Computed values

AuHO2 (Pmn21), sheet, 2 layers
functional: HSE06@PBE
electron affinity (EA): 4.79 eV

gallium arsenide, Pb_Ga defect, 1 in 16
functional: revPBE
calculated energy separation between the highest filled and lowest empty states: 0.000 eV

C54 titanium disilicide (Fddd, no. 70), (0 0 1) face, 17.0 Å film
functional: DFT (PBEsol)
work function: 3.72 eV
experiment: TiSi2 (Fddd): work function = 3.95 eV

rock salt barium sulfide (Fm3̄m, no. 225), (1 1 0) face, 6.8 Å film
functional: hybrid DFT (HSE06)
calculated electronic band gap: 2.00 eV
experiment: bulk BaS (Fm-3m): band gap = 4.0 eV

intermetallic Cu₃Al (P2₁/m, no. 11), neutral Va_Cu defect (next to 5 Al and 7 Cu), 32-atom cell, Cu-rich
functional: SevenNet-l3i5 (machine-learned potential)
E_f: 1.07 eV

GeSi₂N₄ (Imma, no. 74), neutral Fᵢ defect, 28-atom cell, from the pure elements
functional: SevenNet-l3i5 (machine-learned potential)
E_f: 0.29 eV

szomolnokite (H₂FeSO₅) (C2/c, no. 15)
functional: DFT (PBEsol)
remark: not the ground state; doubtful
calculated max. energy gap near EF: 1.109 eV

MgPb (P4/mmm), (110) surface, 7.8 Å film
functional: DFT (LDA)
work function: 4.15 eV

silver, slab cut parallel to the (0001) plane, about 7 Å thick, with Au for the outermost Ag
functional: RPBE
calculated electronic band gap: 0.00 eV

TaNbW2Si8 (P-1)
functional: AM05
remark: doubtful: it includes the strain energy of another functional's geometry
ΔHf: -0.55 eV atom⁻¹

Zn₂Mg₂S₃Se (P3m1, no. 156), (112̄0) face, 7.9 Å film
functional: PET-OMAD-S (machine-learned potential)
surface formation energy: 0.48 J m-2

niobium tungsten molybdenum sulfide (NbW₂MoS₈) (P3m1, no. 156)
functional: rev-vdW-DF2
remark: doubtful
near-Fermi-level density of states (DOS, window half-width ≈ 0.4 eV): 0.189 states/eV per atom

ordered Hf₀.₂₅Zr₀.₇₅O₂ (P4̄2m, no. 111), neutral Va_Zr defect (site 1 of 2), 24-atom cell
functional: HSE06@PBE
calculated max. energy gap near EF: 3.230 eV
calculated energy separation between the highest filled and lowest empty states: 1.620 eV
net magnetic moment of the simulation cell (spin only): 4 μ_B
maximum spin magnetic moment on a single atom: 0.410 μ_B

wurtzite boron nitride
functional: hybrid DFT (HSE06)
calculated max. energy gap near EF: 6.517 eV
calculated energy separation between the highest filled and lowest empty states: 6.517 eV
experiment: BN (h-BN, P63/mmc): band gap = 5.9 eV (approximate)

ordered Ge₂.₅Si₀.₅N₄ (I4̄, no. 82), neutral Va_N defect (next to 3 Ge), 28-atom cell, from the pure elements
functional: DFT (r2SCAN)
E_f: 2.81 eV

Sc₂Se₂Te (R3m, no. 160), 2D form, 3 layers
functional: r2SCAN+rVV10
remark: doubtful
electron affinity (EA): 5.28 eV